Q: What does r²SCAN give for IrVSi (space group Pnma)?
A: The ⟨q_Bader⟩(V) is 1.21 e, the ⟨q_Bader⟩(Ir) is -2.14 e and the ⟨q_Bader⟩(Si) is 0.93 e.

Task: estimate the r²SCAN result for Al13Cr4Ge4 (space group F-43m).
Answer: d(log moment)/d(log volume) 2.27 and bulk modulus B 112 GPa

Task: estimate the r²SCAN result for Ga2Ti2Sc (space group P4/mbm).
Answer: DOS at the Fermi level 0.95 per eV per atom

Task: estimate the r²SCAN result for Au5AgCa4 (space group P4/mmm).
Answer: N_3d(EF) of Ca in states/(eV·Ca atom) 0.52, N_4d(EF) of Ag in states/(eV·Ag atom) 0.012 and N_5d(EF) of Au in states/(eV·Au atom) 0.043